Computed values

## WGeSi in I4mm, No. 107
PBEsol results
incompressibility: 211 GPa

## GeO$_{2}$ in I4$_{1}$/amd, No. 141
revPBE+D3(BJ) results
total energy with respect to the rutile-type structure: 87.28 meV atom⁻¹

## defect chalcopyrite HgGa$_{2}$Te$_{4}$
PET-OMAD-S (machine-learned potential) results
V/N: 31.3 Å³ per atom

## CoRuAl$_{2}$ in P4/mmm, No. 123, superlattice, 2/2 stacking
PBEsol results
bulk resistivity at room temperature: 10.1 μΩ cm